Relaxed structures from a DFT study of the W adatom on Si/W-terminated C11b WSi2(110)

They can include metastable forms and reference structures, such as a clean host or a free molecule. Learned potentials proposed many of the starting structures, and made any amorphous part.

A slab (Si80W41), relaxed in r2SCAN with the first 48 atoms held:
121
Lattice="11.3134 -3.9252 0 2.1757 11.7757 0 0 0 24" pbc="T T F"
Si 9.057 -2.611 6.5
Si 6.771 -1.314 6.5
Si 11.285 -1.314 6.5
W 0 0 6.5
W 4.514 0 6.5
W 9.029 0 6.5
Si 2.258 1.314 6.5
Si 6.773 1.314 6.5
Si 11.287 1.314 6.5
Si 4.486 2.611 6.5
Si 9.001 2.611 6.5
W 2.23 3.925 6.5
W 6.745 3.925 6.5
W 11.259 3.925 6.5
Si 4.489 5.24 6.5
Si 9.003 5.24 6.5
Si 2.202 6.536 6.5
Si 6.716 6.536 6.5
Si 11.231 6.536 6.5
W 4.46 7.85 6.5
W 8.975 7.85 6.5
Si 2.204 9.165 6.5
Si 6.718 9.165 6.5
Si 4.432 10.461 6.5
W 5.657 -1.963 8.771
W 10.171 -1.963 8.771
Si 3.401 -0.648 8.771
Si 7.915 -0.648 8.771
Si 1.114 0.648 8.771
Si 5.628 0.648 8.771
Si 10.143 0.648 8.771
W 3.372 1.963 8.771
W 7.887 1.963 8.771
Si 1.116 3.277 8.771
Si 5.631 3.277 8.771
Si 10.145 3.277 8.771
Si 3.344 4.574 8.771
Si 7.859 4.574 8.771
Si 12.373 4.574 8.771
W 1.088 5.888 8.771
W 5.602 5.888 8.771
W 10.117 5.888 8.771
Si 3.346 7.202 8.771
Si 7.861 7.202 8.771
Si 12.375 7.202 8.771
Si 5.574 8.499 8.771
Si 10.089 8.499 8.771
W 3.318 9.813 8.771
Si 9.054 -2.616 11.046
Si 6.778 -1.311 11.04
Si 11.296 -1.313 11.049
W 0.005 0.004 11.029
W 4.513 0.001 11.028
W 9.029 0 11.024
Si 6.764 1.31 11.041
Si 11.281 1.309 11.04
Si 9.008 2.614 11.036
W 2.232 3.922 11.03
W 6.741 3.924 11.027
W 11.256 3.928 11.02
Si 4.48 5.234 11.039
Si 8.994 5.235 11.041
Si 2.208 6.543 11.039
Si 6.722 6.542 11.036
Si 11.237 6.541 11.041
W 8.976 7.849 11.023
W 4.46 7.85 11.023
Si 2.196 9.164 11.043
Si 6.711 9.163 11.041
Si 4.438 10.469 11.047
Si 2.256 1.313 11.064
Si 4.485 2.607 11.056
W 10.165 -1.961 13.274
Si 3.391 -0.655 13.348
Si 7.918 -0.65 13.326
Si 5.65 0.648 13.325
Si 10.148 0.652 13.321
W 3.382 1.953 13.33
W 7.887 1.963 13.268
W 12.396 1.974 13.263
Si 5.62 3.273 13.328
Si 10.136 3.276 13.317
Si 3.347 4.591 13.316
Si 7.852 4.574 13.325
Si 12.372 4.574 13.326
W 5.6 5.892 13.265
W 10.117 5.889 13.283
Si 3.339 7.203 13.329
Si 7.854 7.197 13.319
Si 12.374 7.205 13.307
Si 5.578 8.5 13.32
Si 10.091 8.498 13.327
W 3.309 9.807 13.268
W 7.836 9.806 13.27
Si 1.136 0.662 13.39
Si 1.111 3.269 13.354
W 11.234 3.929 15.444
W 8.967 7.833 15.446
W 4.459 7.874 15.449
W 0 -0.001 15.48
W 4.563 -0.031 15.521
W 9.04 0.001 15.453
W 6.72 3.92 15.452
W 2.218 3.953 15.468
Si 9.078 -2.59 15.619
Si 6.79 -1.38 15.585
Si 6.81 1.335 15.589
Si 11.301 1.339 15.589
Si 8.961 2.606 15.607
Si 9.004 5.246 15.621
Si 4.501 5.281 15.595
Si 2.149 6.549 15.615
Si 6.688 6.516 15.605
Si 11.19 6.507 15.63
Si 2.22 9.175 15.62
Si 6.746 9.169 15.606
Si 4.401 10.461 15.63
Si 11.256 -1.312 15.701
Si 4.455 2.647 15.665
W 2.225 1.347 15.996
Si 3.777 0.759 17.716

A slab (Si80W41), relaxed in r2SCAN with the first 48 atoms held:
121
Lattice="11.3134 -3.9252 0 2.1757 11.7757 0 0 0 24" pbc="T T F"
Si 9.057 -2.611 6.5
Si 6.771 -1.314 6.5
Si 11.285 -1.314 6.5
W 0 0 6.5
W 4.514 0 6.5
W 9.029 0 6.5
Si 2.258 1.314 6.5
Si 6.773 1.314 6.5
Si 11.287 1.314 6.5
Si 4.486 2.611 6.5
Si 9.001 2.611 6.5
W 2.23 3.925 6.5
W 6.745 3.925 6.5
W 11.259 3.925 6.5
Si 4.489 5.24 6.5
Si 9.003 5.24 6.5
Si 2.202 6.536 6.5
Si 6.716 6.536 6.5
Si 11.231 6.536 6.5
W 4.46 7.85 6.5
W 8.975 7.85 6.5
Si 2.204 9.165 6.5
Si 6.718 9.165 6.5
Si 4.432 10.461 6.5
W 5.657 -1.963 8.771
W 10.171 -1.963 8.771
Si 3.401 -0.648 8.771
Si 7.915 -0.648 8.771
Si 1.114 0.648 8.771
Si 5.628 0.648 8.771
Si 10.143 0.648 8.771
W 3.372 1.963 8.771
W 7.887 1.963 8.771
Si 1.116 3.277 8.771
Si 5.631 3.277 8.771
Si 10.145 3.277 8.771
Si 3.344 4.574 8.771
Si 7.859 4.574 8.771
Si 12.373 4.574 8.771
W 1.088 5.888 8.771
W 5.602 5.888 8.771
W 10.117 5.888 8.771
Si 3.346 7.202 8.771
Si 7.861 7.202 8.771
Si 12.375 7.202 8.771
Si 5.574 8.499 8.771
Si 10.089 8.499 8.771
W 3.318 9.813 8.771
Si 9.05 -2.616 11.037
Si 6.779 -1.311 11.036
Si 11.296 -1.308 11.045
W 0.001 0.004 11.022
W 4.516 0.001 11.027
W 9.031 -0.001 11.023
Si 6.765 1.313 11.046
Si 11.282 1.313 11.043
Si 9.007 2.614 11.042
W 2.236 3.927 11.036
W 6.738 3.923 11.027
W 11.257 3.927 11.023
Si 8.994 5.233 11.04
Si 2.208 6.538 11.044
Si 6.718 6.536 11.045
Si 11.237 6.54 11.037
W 8.974 7.844 11.021
W 4.457 7.851 11.024
Si 2.196 9.161 11.039
Si 6.71 9.158 11.035
Si 4.439 10.469 11.037
Si 2.259 1.315 11.056
Si 4.49 2.614 11.058
Si 4.485 5.234 11.057
W 10.171 -1.965 13.267
Si 3.399 -0.658 13.321
Si 7.916 -0.664 13.318
Si 5.636 0.637 13.331
Si 10.152 0.648 13.322
Si 1.119 0.655 13.327
W 7.898 1.949 13.275
W 3.373 1.96 13.314
Si 1.119 3.281 13.349
Si 10.138 3.268 13.332
Si 7.866 4.57 13.303
Si 12.37 4.58 13.323
W 1.087 5.89 13.275
W 5.609 5.889 13.298
W 10.113 5.884 13.275
Si 3.336 7.222 13.327
Si 7.851 7.194 13.328
Si 12.367 7.202 13.315
Si 5.579 8.506 13.315
Si 10.089 8.495 13.318
W 3.31 9.829 13.261
W 7.839 9.8 13.252
Si 5.628 3.265 13.367
Si 3.346 4.57 13.362
W 11.292 -3.907 15.442
W 9.038 -0.011 15.445
W 8.972 7.827 15.447
W 4.533 -0.077 15.457
W 2.259 3.94 15.518
W 6.697 3.904 15.533
W 11.244 3.925 15.452
W 4.452 7.933 15.451
Si 9.069 -2.608 15.605
Si 6.76 -1.362 15.593
Si 11.26 -1.316 15.596
Si 6.832 1.27 15.614
Si 11.312 1.304 15.608
Si 8.958 2.591 15.637
Si 9.003 5.23 15.611
Si 4.328 5.496 15.585
Si 11.193 6.512 15.619
Si 2.108 6.559 15.642
Si 6.757 9.13 15.589
Si 2.216 9.21 15.608
Si 4.383 10.494 15.605
Si 2.229 1.298 15.656
Si 6.693 6.529 15.676
Si 4.425 2.348 15.799
W 4.977 4.057 17.276

A slab (Si80W41), relaxed in r2SCAN with the first 48 atoms held:
121
Lattice="11.3134 -3.9252 0 2.1757 11.7757 0 0 0 24" pbc="T T F"
Si 9.057 -2.611 6.5
Si 6.771 -1.314 6.5
Si 11.285 -1.314 6.5
W 0 0 6.5
W 4.514 0 6.5
W 9.029 0 6.5
Si 2.258 1.314 6.5
Si 6.773 1.314 6.5
Si 11.287 1.314 6.5
Si 4.486 2.611 6.5
Si 9.001 2.611 6.5
W 2.23 3.925 6.5
W 6.745 3.925 6.5
W 11.259 3.925 6.5
Si 4.489 5.24 6.5
Si 9.003 5.24 6.5
Si 2.202 6.536 6.5
Si 6.716 6.536 6.5
Si 11.231 6.536 6.5
W 4.46 7.85 6.5
W 8.975 7.85 6.5
Si 2.204 9.165 6.5
Si 6.718 9.165 6.5
Si 4.432 10.461 6.5
W 5.657 -1.963 8.771
W 10.171 -1.963 8.771
Si 3.401 -0.648 8.771
Si 7.915 -0.648 8.771
Si 1.114 0.648 8.771
Si 5.628 0.648 8.771
Si 10.143 0.648 8.771
W 3.372 1.963 8.771
W 7.887 1.963 8.771
Si 1.116 3.277 8.771
Si 5.631 3.277 8.771
Si 10.145 3.277 8.771
Si 3.344 4.574 8.771
Si 7.859 4.574 8.771
Si 12.373 4.574 8.771
W 1.088 5.888 8.771
W 5.602 5.888 8.771
W 10.117 5.888 8.771
Si 3.346 7.202 8.771
Si 7.861 7.202 8.771
Si 12.375 7.202 8.771
Si 5.574 8.499 8.771
Si 10.089 8.499 8.771
W 3.318 9.813 8.771
Si 9.05 -2.613 11.041
Si 6.776 -1.307 11.049
Si 11.296 -1.311 11.046
W 0.002 0.003 11.025
W 4.516 -0.003 11.024
W 9.029 -0.003 11.025
Si 6.765 1.308 11.043
Si 11.282 1.309 11.039
Si 9.009 2.615 11.037
W 2.23 3.925 11.031
W 6.741 3.925 11.025
W 11.258 3.927 11.016
Si 4.48 5.232 11.046
Si 8.994 5.237 11.036
Si 2.209 6.538 11.039
Si 6.721 6.542 11.041
Si 11.237 6.542 11.036
W 4.463 7.849 11.025
W 8.972 7.855 11.028
Si 2.196 9.16 11.037
Si 6.71 9.164 11.049
Si 4.441 10.465 11.043
Si 2.262 1.312 11.061
Si 4.486 2.607 11.061
W 5.652 -1.955 13.293
W 10.173 -1.966 13.275
Si 7.909 -0.65 13.338
Si 3.383 -0.649 13.34
Si 1.112 0.64 13.331
Si 10.151 0.648 13.319
Si 5.638 0.663 13.341
W 3.38 1.949 13.315
W 7.9 1.967 13.262
W 12.4 1.965 13.261
Si 5.638 3.275 13.331
Si 10.146 3.274 13.319
Si 7.872 4.579 13.309
Si 12.375 4.571 13.319
W 5.605 5.884 13.275
W 10.117 5.888 13.263
Si 3.343 7.195 13.319
Si 7.855 7.201 13.328
Si 12.363 7.193 13.309
Si 5.579 8.503 13.338
Si 10.092 8.503 13.328
W 3.308 9.804 13.262
Si 1.122 3.273 13.351
Si 3.345 4.567 13.351
W 6.785 3.932 15.448
W 11.265 3.915 15.446
W 13.463 7.819 15.448
W 9.035 0.006 15.452
W 2.232 3.922 15.502
W 4.452 7.849 15.452
W 8.973 7.854 15.451
Si 9.076 -2.599 15.616
Si 6.739 -1.335 15.649
Si 11.221 -1.315 15.629
W 4.507 0.013 15.559
Si 6.828 1.329 15.611
Si 11.318 1.326 15.585
Si 8.99 2.591 15.609
Si 4.521 5.295 15.629
Si 9.048 5.262 15.61
Si 2.176 6.515 15.585
Si 6.697 6.525 15.616
Si 11.189 6.508 15.61
Si 2.226 9.164 15.608
Si 6.752 9.182 15.649
Si 4.392 10.421 15.611
Si 2.049 1.321 15.716
Si 4.584 2.797 15.716
W 3.698 1.402 17.39

A slab (Si80W41), relaxed in r2SCAN with the first 48 atoms held:
121
Lattice="11.3134 -3.9252 0 2.1757 11.7757 0 0 0 24" pbc="T T F"
Si 9.057 -2.611 6.5
Si 6.771 -1.314 6.5
Si 11.285 -1.314 6.5
W 0 0 6.5
W 4.514 0 6.5
W 9.029 0 6.5
Si 2.258 1.314 6.5
Si 6.773 1.314 6.5
Si 11.287 1.314 6.5
Si 4.486 2.611 6.5
Si 9.001 2.611 6.5
W 2.23 3.925 6.5
W 6.745 3.925 6.5
W 11.259 3.925 6.5
Si 4.489 5.24 6.5
Si 9.003 5.24 6.5
Si 2.202 6.536 6.5
Si 6.716 6.536 6.5
Si 11.231 6.536 6.5
W 4.46 7.85 6.5
W 8.975 7.85 6.5
Si 2.204 9.165 6.5
Si 6.718 9.165 6.5
Si 4.432 10.461 6.5
W 5.657 -1.963 8.771
W 10.171 -1.963 8.771
Si 3.401 -0.648 8.771
Si 7.915 -0.648 8.771
Si 1.114 0.648 8.771
Si 5.628 0.648 8.771
Si 10.143 0.648 8.771
W 3.372 1.963 8.771
W 7.887 1.963 8.771
Si 1.116 3.277 8.771
Si 5.631 3.277 8.771
Si 10.145 3.277 8.771
Si 3.344 4.574 8.771
Si 7.859 4.574 8.771
Si 12.373 4.574 8.771
W 1.088 5.888 8.771
W 5.602 5.888 8.771
W 10.117 5.888 8.771
Si 3.346 7.202 8.771
Si 7.861 7.202 8.771
Si 12.375 7.202 8.771
Si 5.574 8.499 8.771
Si 10.089 8.499 8.771
W 3.318 9.813 8.771
W 11.312 -3.923 11.016
Si 9.049 -2.614 11.036
Si 6.776 -1.308 11.041
Si 11.292 -1.308 11.036
W 4.517 -0.001 11.025
W 9.027 0.004 11.028
Si 2.251 1.31 11.037
Si 6.764 1.314 11.049
Si 11.28 1.313 11.041
Si 4.495 2.615 11.043
Si 9.006 2.618 11.049
W 2.232 3.928 11.025
W 6.746 3.923 11.025
W 11.259 3.923 11.025
Si 8.995 5.233 11.043
Si 2.213 6.54 11.046
Si 11.239 6.541 11.037
W 8.971 7.85 11.025
W 4.46 7.85 11.031
Si 2.198 9.159 11.039
Si 6.71 9.157 11.046
Si 4.439 10.464 11.039
Si 4.492 5.238 11.061
Si 6.716 6.533 11.061
W 10.171 -1.962 13.263
Si 3.397 -0.656 13.319
Si 7.91 -0.649 13.328
Si 1.116 0.646 13.32
Si 5.633 0.653 13.338
Si 10.147 0.652 13.328
W 3.362 1.954 13.262
W 7.882 1.97 13.292
Si 1.104 3.268 13.309
Si 5.613 3.276 13.341
Si 10.139 3.275 13.338
Si 3.342 4.566 13.331
Si 7.868 4.588 13.341
Si 12.381 4.573 13.319
W 1.09 5.884 13.275
W 5.61 5.874 13.315
W 10.13 5.892 13.262
Si 7.868 7.2 13.331
Si 12.377 7.199 13.32
Si 10.102 8.505 13.309
W 3.317 9.816 13.261
W 7.835 9.809 13.275
Si 3.352 7.199 13.351
Si 5.574 8.492 13.352
W 2.204 3.893 15.448
W 9.016 7.857 15.448
W 2.182 11.765 15.447
W 4.507 -0.002 15.451
W 9.027 0.003 15.452
W 11.265 3.931 15.451
W 4.462 7.848 15.502
Si 9.103 -2.588 15.61
Si 6.752 -1.325 15.616
Si 11.243 -1.343 15.61
Si 2.281 1.314 15.609
Si 6.806 1.331 15.649
Si 11.306 1.326 15.616
Si 4.447 2.57 15.612
Si 8.97 2.59 15.649
W 6.737 3.938 15.56
Si 9.058 5.254 15.612
Si 2.137 6.535 15.629
Si 11.22 6.517 15.609
Si 2.235 9.177 15.585
Si 6.752 9.221 15.629
Si 4.406 10.44 15.585
Si 4.279 5.247 15.717
Si 6.814 6.722 15.717
W 5.929 5.325 17.391

A slab (Si80W41), relaxed in r2SCAN with the first 48 atoms held:
121
Lattice="11.3134 -3.9252 0 2.1757 11.7757 0 0 0 24" pbc="T T F"
Si 9.057 -2.611 6.5
Si 6.771 -1.314 6.5
Si 11.285 -1.314 6.5
W 0 0 6.5
W 4.514 0 6.5
W 9.029 0 6.5
Si 2.258 1.314 6.5
Si 6.773 1.314 6.5
Si 11.287 1.314 6.5
Si 4.486 2.611 6.5
Si 9.001 2.611 6.5
W 2.23 3.925 6.5
W 6.745 3.925 6.5
W 11.259 3.925 6.5
Si 4.489 5.24 6.5
Si 9.003 5.24 6.5
Si 2.202 6.536 6.5
Si 6.716 6.536 6.5
Si 11.231 6.536 6.5
W 4.46 7.85 6.5
W 8.975 7.85 6.5
Si 2.204 9.165 6.5
Si 6.718 9.165 6.5
Si 4.432 10.461 6.5
W 5.657 -1.963 8.771
W 10.171 -1.963 8.771
Si 3.401 -0.648 8.771
Si 7.915 -0.648 8.771
Si 1.114 0.648 8.771
Si 5.628 0.648 8.771
Si 10.143 0.648 8.771
W 3.372 1.963 8.771
W 7.887 1.963 8.771
Si 1.116 3.277 8.771
Si 5.631 3.277 8.771
Si 10.145 3.277 8.771
Si 3.344 4.574 8.771
Si 7.859 4.574 8.771
Si 12.373 4.574 8.771
W 1.088 5.888 8.771
W 5.602 5.888 8.771
W 10.117 5.888 8.771
Si 3.346 7.202 8.771
Si 7.861 7.202 8.771
Si 12.375 7.202 8.771
Si 5.574 8.499 8.771
Si 10.089 8.499 8.771
W 3.318 9.813 8.771
Si 9.051 -2.615 11.037
Si 6.779 -1.311 11.039
Si 11.294 -1.307 11.04
W 0.001 0.006 11.021
W 4.518 0 11.024
W 9.031 -0.002 11.023
Si 2.257 1.314 11.045
Si 6.766 1.312 11.044
Si 11.281 1.311 11.042
Si 9.006 2.612 11.043
W 2.237 3.927 11.027
W 6.739 3.924 11.036
W 11.257 3.926 11.023
Si 8.992 5.233 11.045
Si 2.21 6.537 11.046
Si 11.238 6.541 11.037
W 4.459 7.849 11.027
W 8.974 7.846 11.022
Si 2.196 9.161 11.036
Si 6.712 9.157 11.037
Si 4.44 10.468 11.035
Si 4.49 2.616 11.057
Si 4.485 5.237 11.058
Si 6.716 6.535 11.055
W 10.175 -1.96 13.275
Si 3.396 -0.656 13.315
Si 7.919 -0.656 13.323
Si 5.639 0.628 13.327
Si 1.124 0.656 13.327
Si 10.15 0.657 13.332
W 3.366 1.961 13.298
W 7.888 1.959 13.275
W 12.39 1.976 13.275
Si 1.109 3.281 13.304
Si 10.136 3.277 13.322
Si 7.855 4.569 13.35
Si 12.372 4.589 13.318
W 5.601 5.89 13.314
W 10.117 5.889 13.267
Si 3.339 7.214 13.331
Si 7.856 7.195 13.327
Si 12.375 7.206 13.318
Si 5.576 8.508 13.321
Si 10.097 8.499 13.315
W 3.312 9.826 13.252
W 7.84 9.797 13.261
Si 5.628 3.28 13.362
Si 3.346 4.586 13.367
W 0.003 0.023 15.447
W 11.25 3.936 15.445
W 8.996 7.832 15.442
W 4.523 -0.083 15.451
W 9.044 0 15.452
W 2.279 3.946 15.533
W 6.715 3.91 15.518
W 4.442 7.928 15.457
Si 9.095 -2.587 15.619
Si 6.759 -1.36 15.608
Si 11.285 -1.305 15.61
Si 6.867 1.29 15.642
Si 11.33 1.333 15.637
Si 4.646 2.354 15.584
Si 8.976 2.621 15.608
Si 9.028 5.241 15.596
Si 11.219 6.533 15.605
Si 2.142 6.581 15.614
Si 6.767 9.132 15.605
Si 2.215 9.212 15.593
Si 4.393 10.496 15.589
Si 2.281 1.321 15.676
Si 6.745 6.552 15.656
Si 4.547 5.503 15.794
W 4.003 3.794 17.274
